Task: estimate the r²SCAN result for Al substituting for Rh at the Σ3 (111)[1-10] symmetric tilt grain boundary in RhAl with the CsCl structure (substituting on the most open Rh site, one antisite atom per 0.61 nm²) (remark: not checked against measurements).
Answer: segregation energy from a substitutional site in bulk RhAl (negative if bound) -0.78 eV